Ti2Ge in I4/mcm, (101) facet, 15.6 Å thin film
functional: DFT-PBEsol
work function: 3.7 eV

Sc4Cu2ZnAl in R-3m, (11-20) facet, 4.6 Å thin film
functional: DFT-r2SCAN
work function: 3.7 eV

KRh2P2 in I4/mmm, (100) facet, 7.8 Å thin film
functional: DFT-r2SCAN
work function: 4.3 eV

Ni4Au2Si7, (001) film, about 8 Å thick, with Pt for the outermost Ni
functional: TM
work function: 5.1 eV